Computed values

- m-Hf0.5Zr0.5O2 (-111) slab in vacuum (P21/c, 6 cation layers), Hf and Zr in alternate planes, with 2 H2O taken up on each face, doped with 1 Si for Hf per 44 Å² cell, dopants in the middle layers: r2SCAN+rVV10 (remark: not checked against measurements) mean effective coordination number of Si 4.0, mean bond length of Si 1.670 Å, mean Bader charge of Si 3.19 e, mean change in the bond vectors far from the dopants 0.05 Å